Simulation summary

According to MACE-MPA-0 (machine-learned potential), Ta2RuN3 (space group P-62m) has a formation energy from the elements of -0.72 eV per atom.
At the RPBE level, Pt4GeSi3 (space group Pm) shows a formation energy from the elements of -0.57 eV per atom.